According to rev-vdW-DF2, acetic acid on clean W(110) (associative (non-dissociative) adsorption at 0.88 nm⁻²) (remark: at best metastable, as a reacted form is lower in r2SCAN+rVV10) has a shortest bond from adsorbate C to surface W of 2.21 Å.